## single Ru adatom on Ru(0001) with 25% of the surface-layer atoms replaced by Zr
r2SCAN+rVV10 results
remark: not checked against measurements; the added element's arrangement is assumed
lowest-barrier direction's hop activation energy: 1.257 eV